Computed values

| crystal | symmetry | functional | atomic volume [Å³/atom] |
|---|---|---|---|
| Hf2CAs | R3m, #160 | PET-MAD-S 1.6 (machine-learned potential) | 15.7 |
| BaCaCu4Si4N2 | Cmmm, #65 | GGA-PBEsol | 15.4 |